First-principles data

orthorhombic Cr3C2 (space group Cmcm, orthorhombic), antimony dopant on a chromium site (site 1 of 2), 1 of 18 replaced / DFT (PBEsol) / average DOS within approximately ±0.4 eV of the Fermi level: 0.771 states/eV per atom
monoclinic PtY4Se2S (space group P2/m, monoclinic), neutral platinum vacancy, cell size N_atoms = 32 / DFT (r2SCAN) / average DOS within approximately ±0.4 eV of the Fermi level: 0.534 states/eV per atom
rutile VO2, germanium dopant on an oxygen site, 1 of 16 replaced / hybrid DFT (HSE06) / average DOS within approximately ±0.4 eV of the Fermi level: 0.000 states/eV per atom / cell spin magnetic moment: 12 Bohr magnetons / largest local magnetic moment (spin contribution): 1.618 Bohr magnetons
rhombohedral InB4N4P (space group R3m, rhombohedral) / AM05 / average DOS within approximately ±0.4 eV of the Fermi level: 0.141 states/eV per atom